Calculated properties

formula & space group & case & theory & isotropic on-site force constant of Cl [eV/Å²] \\
\hline
3C-SiC & F-43m & Cl on C's site, charge +2, 1 unpaired electron & r2SCAN & 10.1 \\